Calculated properties

PBEsol (partly with r2SCAN force constants) + T-matrix and Boltzmann transport gives the point defect Se_C in 3C-silicon carbide [F-43m, No. 216] (charge state +2, free-carrier scattering neglected, defect concentration 1 × 10²⁰ cm⁻³, T = 300 K, RTA) (remark: the same calculation in r2SCAN missed its lab check on dopants that give free carriers; the defect's scattering is probably a little low; may not be converged in the phonon mesh) a phonon frequency (below which 50% of the heat is carried) of 2.2 THz and a phonon mean free path (below which 50% of the heat is carried) of 1400 nm.